Simulation summary

1. Li8PuO6 in R-3: r²SCAN+U nearest neighbours (Li–O) 1.88 Å, nearest neighbours (Pu–O) 2.24 Å
2. Cs2SrU3Se8 in R3m, No. 160: r²SCAN+rVV10 nearest neighbours (U–Se) 2.83 Å, nearest neighbours (Sr–Se) 3.01 Å, nearest neighbours (Cs–Se) 3.40 Å
3. La2GeSe in P4/mmm, No. 123: r²SCAN+rVV10 nearest neighbours (La–Ge) 3.08 Å, nearest neighbours (La–Se) 3.08 Å
4. LiPd2S3 in R-3m, No. 166: r²SCAN+rVV10 nearest neighbours (Pd–S) 2.34 Å, nearest neighbours (Li–S) 2.63 Å
5. CsHg2Np3Cl12 in C2/m: r²SCAN+U nearest neighbours (Np–Cl) 2.51 Å, nearest neighbours (Hg–Hg) 2.98 Å, nearest neighbours (Cs–Cl) 3.57 Å
6. BiFeO(AsO4) in P-1, No. 2: r²SCAN+U nearest neighbours (As–O) 1.68 Å, nearest neighbours (Fe–O) 2.03 Å, nearest neighbours (Bi–O) 2.11 Å
7. HfCo6Zn6 in Immm: DFT-r2SCAN nearest neighbours (Co–Co) 2.40 Å, nearest neighbours (Co–Zn) 2.47 Å, nearest neighbours (Hf–Zn) 2.83 Å
8. CuSbTeO6 in P-31c, No. 163: DFT-r2SCAN nearest neighbours (Te–O) 1.96 Å, nearest neighbours (Sb–O) 2.01 Å, nearest neighbours (Cu–O) 2.26 Å
9. K4BaV2S8 in Ibam, No. 72: r²SCAN+rVV10 nearest neighbours (V–S) 2.13 Å, nearest neighbours (Ba–S) 3.17 Å, nearest neighbours (K–S) 3.17 Å
10. AuIrI4 in C2/c, No. 15: r²SCAN+rVV10 nearest neighbours (Au–I) 2.57 Å, nearest neighbours (Ir–I) 2.66 Å
11. Li3Y2PuSe6 in C2/m, No. 12: DFT-r2SCAN nearest neighbours (Li–Se) 2.82 Å, nearest neighbours (Y–Se) 2.86 Å, nearest neighbours (Pu–Se) 2.91 Å
12. CaPdO3 in P21/m, No. 11: DFT-r2SCAN nearest neighbours (Pd–O) 1.96 Å, nearest neighbours (Ca–O) 2.29 Å
13. BiNi2FeO6 in R3: r²SCAN+U nearest neighbours (Fe–O) 1.97 Å, nearest neighbours (Ni–O) 2.02 Å, nearest neighbours (Bi–O) 2.08 Å
14. Cs3Cd2F7 in I4/mmm, No. 139: DFT-r2SCAN nearest neighbours (Cd–F) 2.21 Å, nearest neighbours (Cs–F) 2.98 Å
15. NiTi2S4 in Cm, No. 8: DFT-r2SCAN nearest neighbours (Ni–S) 2.15 Å, nearest neighbours (Ti–S) 2.37 Å
16. CsFePO4·6H2O in Imm2, No. 44: r²SCAN+U nearest neighbours (H–O) 0.99 Å, nearest neighbours (P–O) 1.55 Å, nearest neighbours (Fe–O) 2.10 Å, nearest neighbours (Cs–O) 3.33 Å
17. HgC4N2H4Cl2 in Imma, No. 74: r²SCAN+rVV10 nearest neighbours (C–H) 1.08 Å, nearest neighbours (N–N) 1.32 Å, nearest neighbours (Hg–N) 2.39 Å, nearest neighbours (Hg–Cl) 2.70 Å
18. RbEu2I5 in P21/c: r²SCAN+rVV10 nearest neighbours (Eu–I) 3.22 Å, nearest neighbours (Rb–I) 3.62 Å
19. Y2Ti4Ga3C3 in C2/c, No. 15: DFT-r2SCAN nearest neighbours (Ti–C) 2.11 Å, nearest neighbours (Y–C) 2.46 Å, nearest neighbours (Ga–Ga) 2.77 Å
20. Ba2NiPaO6 in Fm-3m: r²SCAN+U nearest neighbours (Ni–O) 2.03 Å, nearest neighbours (Pa–O) 2.15 Å, nearest neighbours (Ba–O) 2.95 Å
21. Sr2LaF7 in R3m, No. 160: DFT-r2SCAN nearest neighbours (La–F) 2.36 Å, nearest neighbours (Sr–F) 2.37 Å, nearest neighbours (F–F) 2.44 Å
22. Sr2Rh4PtSn3 in P-4m2, No. 115: DFT-r2SCAN nearest neighbours (Rh–Sn) 2.62 Å, nearest neighbours (Rh–Pt) 2.63 Å, nearest neighbours (Sr–Rh) 3.40 Å
23. Y2Co15Ni2 in R-3m, No. 166: DFT-r2SCAN nearest neighbours (Co–Co) 2.36 Å, nearest neighbours (Ni–Ni) 2.38 Å, nearest neighbours (Y–Ni) 2.88 Å
24. ScRhIn2 in I4/mmm, No. 139: DFT-r2SCAN nearest neighbours (Rh–In) 2.76 Å, nearest neighbours (Sc–Rh) 2.80 Å, nearest neighbours (In–In) 3.10 Å
25. Sr2HCl2F in P-4m2, No. 115: DFT-r2SCAN nearest neighbours (Sr–F) 2.49 Å, nearest neighbours (Sr–H) 2.49 Å, nearest neighbours (Sr–Cl) 3.10 Å
26. Hf3Pt3As4 in I-43d: DFT-r2SCAN nearest neighbours (Pt–As) 2.55 Å, nearest neighbours (Hf–Pt) 2.76 Å
27. Na2Mn2PaSe6 in C2/m: r²SCAN+rVV10 nearest neighbours (Mn–Se) 2.61 Å, nearest neighbours (Pa–Se) 2.75 Å, nearest neighbours (Na–Se) 2.91 Å
28. ZrAu2Zn2 in Cmcm, No. 63: DFT-r2SCAN nearest neighbours (Zn–Zn) 2.67 Å, nearest neighbours (Au–Zn) 2.68 Å, nearest neighbours (Zr–Au) 2.80 Å
29. La3Ni4Si4 in Immm: DFT-r2SCAN nearest neighbours (Ni–Si) 2.34 Å, nearest neighbours (La–Ni) 3.09 Å
30. LaY2Mg in P4/mmm, No. 123: DFT-r2SCAN nearest neighbours (Y–Mg) 3.31 Å, nearest neighbours (La–Y) 3.66 Å
31. Ba2NiRh2 in Immm, No. 71: DFT-r2SCAN nearest neighbours (Ni–Rh) 2.57 Å, nearest neighbours (Ba–Rh) 3.22 Å
32. Ba3Mg7Zn4 in C2/m, No. 12: DFT-r2SCAN nearest neighbours (Mg–Zn) 2.85 Å, nearest neighbours (Ba–Zn) 3.39 Å